Computed values

| Compound | Functional | Remark | Formation energy E<sub>f</sub> [eV/atom] |
|---|---|---|---|
| amorphous Al53Si47 oxynitride with 23% N | r2SCAN meta-GGA | a learned potential made the glass | -2.525 |
| amorphous Sb25Ga6Si6Se63 | r²SCAN+D3 | a learned potential made the glass | -0.279 |
| amorphous Se-Ge-Si-Ga (12 at.% Ge, 9 at.% Si and 5 at.% Ga, balance Se) | r²SCAN+D3 | a learned potential made the glass | -0.229 |
| amorphous Se-As (43 at.% As, balance Se) | r²SCAN+D3 | a learned potential made the glass | -0.023 |
| amorphous Al41Sr30Si29 oxide | r2SCAN meta-GGA | a learned potential made the glass | -3.170 |
| amorphous Te-Se-Si-Ge (34.5 at.% Se, 19 at.% Si and 6 at.% Ge, balance Te) | r²SCAN+D3 | a learned potential made the glass | -0.139 |
| amorphous silicon aluminum yttrium oxide (Al/(Si+Al+Y) = 0.33, Y/(Si+Al+Y) = 0.26) | r2SCAN meta-GGA | a learned potential made the glass | -3.225 |
| amorphous Te-Ge-Si (29 at.% Ge and 9 at.% Si, balance Te) | r²SCAN+D3 | a learned potential made the glass | 0.039 |
| amorphous As27Ga8Se65 | r²SCAN+D3 | a learned potential made the glass | -0.119 |
| amorphous Se-Te-Ge-Ga-As (28.8 at.% Te, 17 at.% Ge, 14 at.% Ga and 9 at.% As, balance Se) | r²SCAN+D3 | a learned potential made the glass | -0.185 |
| amorphous Te-Ge-Ga (12 at.% Ge and 8 at.% Ga, balance Te) | r²SCAN+D3 | a learned potential made the glass | 0.005 |
| amorphous Ge18Si10Se51.1S20.9 | r²SCAN+D3 | a learned potential made the glass | -0.257 |